| Compound | Space group | System | Functional | Result |
|---|---|---|---|---|
| Pt3Re | P6_3/mmc | - | DFT-HSE06 | elastic stiffness coefficient c44 94.49 GPa; Poisson's ratio (Hill) 0.335; polycrystalline longitudinal elastic wave velocity v_l 4.686 km/s; aggregate shear-wave velocity V_S 2.335 km/s; θ_D from the mean sound velocity 317.0 K |
| TiWSi2C4 | P3m1 | P3m1-ordered, unlike-pair fraction 30% | PET-OMAD-S (machine-learned potential) | elastic stiffness coefficient c44 42.57 GPa; max. Γ phonon freq. (computed cell) 794.3 cm⁻¹; total energy with respect to the P3m1 configuration with 20% unlike-atom pairs 13.46 meV/atom; Poisson's ratio (Hill) 0.334; polycrystalline longitudinal elastic wave velocity v_l 7.098 km/s; aggregate shear-wave velocity V_S 3.548 km/s |
| PtBa | P6_3/mmc | - | DFT-r2SCAN | elastic stiffness coefficient c44 15.93 GPa; Poisson's ratio (Hill) 0.344; polycrystalline longitudinal elastic wave velocity v_l 2.967 km/s; aggregate shear-wave velocity V_S 1.445 km/s; θ_D from the mean sound velocity 154.7 K |
| Co5Ru2 | R-3m | - | SevenNet-0 (machine-learned potential) | elastic stiffness coefficient c44 47.41 GPa; Poisson's ratio (Hill) 0.392; polycrystalline longitudinal elastic wave velocity v_l 6.179 km/s; aggregate shear-wave velocity V_S 2.601 km/s; θ_D from the mean sound velocity 380.3 K |
| Pd2FeTi | I4/mmm | - | EAM (force field) | elastic stiffness coefficient c44 68.09 GPa; Poisson's ratio (Hill) 0.375; polycrystalline longitudinal elastic wave velocity v_l 4.864 km/s; aggregate shear-wave velocity V_S 2.176 km/s; θ_D from the mean sound velocity 297.6 K |
| In3Co2Mn | P4/mmm | - | MACE-MPA-0 (machine-learned potential) | elastic stiffness coefficient c44 70.25 GPa; Poisson's ratio (Hill) 0.327; polycrystalline longitudinal elastic wave velocity v_l 4.226 km/s; aggregate shear-wave velocity V_S 2.142 km/s; θ_D from the mean sound velocity 283.0 K |
| In6N5As | P31m | - | PET-OMAD-S (machine-learned potential) | elastic stiffness coefficient c44 37.40 GPa; Poisson's ratio (Hill) 0.324; estimated Vickers hardness (empirical correlation) 6.755 GPa; polycrystalline longitudinal elastic wave velocity v_l 5.056 km/s; aggregate shear-wave velocity V_S 2.580 km/s; θ_D from the mean sound velocity 333.6 K |
| Ba9Te2SeC9 | P-62m | - | SevenNet-l3i5 (machine-learned potential) | elastic stiffness coefficient c44 12.85 GPa; Poisson's ratio (Hill) 0.342; polycrystalline longitudinal elastic wave velocity v_l 3.171 km/s; aggregate shear-wave velocity V_S 1.553 km/s; θ_D from the mean sound velocity 169.1 K |
| RhV3Sc2 | R-3m | - | SevenNet-0 (machine-learned potential) | elastic stiffness coefficient c44 29.28 GPa; Poisson's ratio (Hill) 0.400; polycrystalline longitudinal elastic wave velocity v_l 5.458 km/s; aggregate shear-wave velocity V_S 2.227 km/s; θ_D from the mean sound velocity 291.7 K |
| CsNa2Bi | Fm-3m | on the lattice of CsNa2Sb | DFT (LDA) | elastic stiffness coefficient c44 12.29 GPa; Poisson's ratio (Hill) 0.256; polycrystalline longitudinal elastic wave velocity v_l 2.867 km/s; aggregate shear-wave velocity V_S 1.643 km/s; θ_D from the mean sound velocity 174.4 K |
| Fe7Pd | I4/mmm | - | DFT-PBEsol | elastic stiffness coefficient c44 113.0 GPa; Poisson's ratio (Hill) 0.302; polycrystalline longitudinal elastic wave velocity v_l 5.684 km/s; aggregate shear-wave velocity V_S 3.028 km/s; θ_D from the mean sound velocity 443.2 K |
| Ga8Bi4As3Sb | P3m1 | - | PET-OMAD-S (machine-learned potential) | elastic stiffness coefficient c44 17.36 GPa; Poisson's ratio (Hill) 0.304; polycrystalline longitudinal elastic wave velocity v_l 3.377 km/s; aggregate shear-wave velocity V_S 1.793 km/s; θ_D from the mean sound velocity 197.1 K |